DFT results

compound  space group  case  method  remark  electron affinity [eV]  experimental value
(110) zinc-blende CdTe surface  -  7.0 Å thick film  PBE0@PBE  -  3.3  CdTe (F-43m): electron affinity = 4.28 eV (p-type)
Ga5P2As3  Imm2  (100) surface, 7.9 Å film  DFT (PBEsol)  doubtful: the k-points may have missed a band edge, or a crossing of bands  4.1  -
wurtzite CdO  P63mc  (10-10) surface, 15.5 Å film  DFT (LDA)  -  5.8  -
(010) alpha-SnS surface  Pnma  6.0 Å thick film  DFT (PBE)  -  4.2  SnS (Pnma): electron affinity = 3.65 eV (single crystal, 300 K, XPS and IPES)
Ga2SeS  -  neutral Se-on-S antisite in a sheet, 48-atom cell  AM05  -  3.5  -
(001) TaAgS3 surface  Pnma  6.1 Å thick film  HSE06@PBE  -  4.7  -
SnGe2S3  P3m1  (11-20) surface, 5.8 Å film  LAK  -  3.8  -
Sn2AsPCl2  Pm  sheet, 2 layers  HSE06+D3(BJ)-ATM  doubtful  3.8  -
(0001) SnO2 surface  P3_221  6.4 Å thick film  HSE06@PBE  -  6.5  SnO2 (P42/mnm): electron affinity = 4.8 eV
Cd2PCl  -  (11-20)-cut slab, approximately 9 Å thick, indexed in the ordered unit cell, with Sb on the outermost P sites  DFT (PBEsol)  -  4.3  -
(100) ZrGeO4 surface  Cmmm  6.5 Å thick film  HSE06@PBE  -  5.8  -
ordered Mg0.25Cd0.75I2  -  two-dimensional crystal  revTPSS  -  3.9  -